compound  symmetry  case  functional  total energy per atom referenced to zero strain [meV per atom]  uniaxial stress (tension positive) [GPa]
orthorhombic ScCoSi  Pnma  uniaxial [100] strain of -0.75%  DFT (PBEsol)  0.396  -1.302